Simulation summary

Task: estimate the r²SCAN + spin-orbit coupling result for hexagonal HoLiGe (P-62m) (remark: The undoped crystal's own electrons and holes change the coefficient by 10 μV/K or more up to 10²⁰ per cm³ at 300 K, up to 10²⁰ at 600 K and up to 10²¹ at 900 K, and the second set's often at heavier doping and lower temperature too. Those values, of which some even have their sign reversed, hang on the overlap, and on giving electrons and holes the same relaxation time. r2SCAN can close a real gap. In the DFT code and without spin-orbit coupling, HSE06 gives these bands no gap).
Answer: intrinsic a-axis conductivity per unit relaxation time (σ_a/τ) at T = 300 K 6.3 ×10¹⁸ per Ω m s, intrinsic a-axis conductivity per unit relaxation time (σ_a/τ) at T = 600 K 8.2 ×10¹⁸ per Ω m s, intrinsic a-axis conductivity per unit relaxation time (σ_a/τ) at T = 900 K 10 ×10¹⁸ per Ω m s, relaxation-time-normalized electrical conductivity of the undoped crystal parallel to the c axis at 300 K 26 ×10¹⁸ per Ω m s, relaxation-time-normalized electrical conductivity of the undoped crystal parallel to the c axis at 600 K 38 ×10¹⁸ per Ω m s and relaxation-time-normalized electrical conductivity of the undoped crystal parallel to the c axis at 900 K 50 ×10¹⁸ per Ω m s

Q: What does HSE06 + spin-orbit coupling give for orthorhombic AuCsTe (Pmma)?
A: The intrinsic a-axis conductivity per unit relaxation time (σ_a/τ) at T = 900 K is 0.00036 ×10¹⁸ per Ω m s, the b-axis electrical conductivity per relaxation time σ/τ of the undoped material at 900 K is 0.00012 ×10¹⁸ per Ω m s and the relaxation-time-normalized electrical conductivity of the undoped crystal parallel to the c axis at 900 K is 8.5e-05 ×10¹⁸ per Ω m s.